Calculated properties

crystal & symmetry & system & method & result \\
\hline
RbCN & Pmmn & - & DFT (PBEsol) & lowest optical phonon at the zone centre (negative if imaginary) 38.24 cm⁻¹; mean electronic relative permittivity 2.116; long-wavelength refractive index (mean over directions) 1.455 \\
BaCa & Cmmm & on the lattice of BaSr & DFT (PBEsol) & lowest optical phonon at the zone centre (negative if imaginary) 34.64 cm⁻¹; electron-phonon coupling constant λ 0.321; electrons' mean free path at 300 K 6.551 nm \\
Al$_3$Ga$_2$PAs$_4$ & Imm2 & pressurized to 2 GPa & DFT (PBEsol) & lowest optical phonon at the zone centre (negative if imaginary) 64.51 cm⁻¹ \\
HgZn$_4$STe$_4$ & R3m & under uniaxial strain of +1% in the [1-100] direction, other dimensions fixed & Stillinger-Weber (force field) & lowest optical phonon at the zone centre (negative if imaginary) 30.39 cm⁻¹ \\
YPSe$_4$ & P-1 & pressurized to 0.5 GPa & HSE06+D3(BJ) & lowest optical phonon at the zone centre (negative if imaginary) 58.40 cm⁻¹ \\
CdBe4Te5 & I-4m2 & - & r2SCAN meta-GGA & lowest optical phonon at the zone centre (negative if imaginary) 40.91 cm⁻¹ \\
Cd4LaY & F-43m & on the lattice of Mg4LaY & HSEsol & lowest optical phonon at the zone centre (negative if imaginary) 54.84 cm⁻¹ \\
Sc$_2$ZrGaC & P4/mmm & - & HSE06 hybrid DFT & lowest optical phonon at the zone centre (negative if imaginary) 134.5 cm⁻¹ \\
CS$_{14}$ & R-3m & pressurized to 1.5 GPa & vdW-DF-cx & lowest optical phonon at the zone centre (negative if imaginary) 47.58 cm⁻¹ \\
Cs$_2$TlCl$_3$ & Immm & - & HSE06 hybrid DFT & lowest optical phonon at the zone centre (negative if imaginary) -47.33 cm⁻¹ \\
TiRhAl$_5$ & P4/mmm & - & HISS & lowest optical phonon at the zone centre (negative if imaginary) 167.2 cm⁻¹ \\
Sr$_2$PtSe & P4/mmm & - & PET-MAD-S 1.6 (machine-learned potential) & lowest optical phonon at the zone centre (negative if imaginary) 44.70 cm⁻¹; mean lattice thermal conductivity at 300 K 4.757 W/(m K); lattice thermal conductivity across the c axis at 300 K 5.068 W/(m K); lattice thermal conductivity along the c axis at 300 K 4.135 W/(m K); mean lattice thermal conductivity at 300 K with a single isotope of each element 4.842 W/(m K) \\
PbO & Pnma & at 1 GPa & rVV10 & lowest optical phonon at the zone centre (negative if imaginary) 16.94 cm⁻¹ \\
CdSn4SeTe4 & I4mm & - & DFT (PBEsol) & lowest optical phonon at the zone centre (negative if imaginary) -41.27 cm⁻¹ \\
HfSn2S4Se2 & P-3m1 & - & HSE06+D3(BJ) & lowest optical phonon at the zone centre (negative if imaginary) 24.21 cm⁻¹ \\
LiYSe$_2$ & I4$_1$/amd & lattice parameters set to LiYS$_2$ values & r2SCAN meta-GGA & lowest optical phonon at the zone centre (negative if imaginary) 83.88 cm⁻¹ \\